Computed values

crystal, symmetry, case, theory, remark, result
RbLiSe, #129, -, GGA-PBEsol, -, lowest zone-center optical phonon frequency (negative if imaginary) 68.27 1/cm; mean clamped-ion dielectric constant 4.213; orientationally averaged refractive index in the long-wavelength limit 2.053; signed birefringence (nε − nω) -0.060
ScAg5, #12, -, PET-MAD-S 1.6 (machine-learned potential), -, lowest zone-center optical phonon frequency (negative if imaginary) 83.53 1/cm
CoCu7, #10, -, EAM (force field), -, lowest zone-center optical phonon frequency (negative if imaginary) 77.11 1/cm
Hg3SeTe2, #119, pressurized to 4 GPa, PET-OMat-S (machine-learned potential), -, lowest zone-center optical phonon frequency (negative if imaginary) 15.23 1/cm
CaAl2, #166, -, PET-MAD-S 1.6 (machine-learned potential), doubtful: it relaxed to a cell whose proportions differ from the given one's by over 8%, lowest zone-center optical phonon frequency (negative if imaginary) 145.0 1/cm
Mg2HgSSe2, #36, -, SevenNet-l3i5 (machine-learned potential), -, lowest zone-center optical phonon frequency (negative if imaginary) 35.19 1/cm
Hf4TiNbN6, #156, -, PET-OMat-S (machine-learned potential), -, lowest zone-center optical phonon frequency (negative if imaginary) 70.13 1/cm
TiNi2, Immm, -, MEAM (force field), doubtful: it relaxed to a cell whose proportions differ from the given one's by over 8%, lowest zone-center optical phonon frequency (negative if imaginary) 165.5 1/cm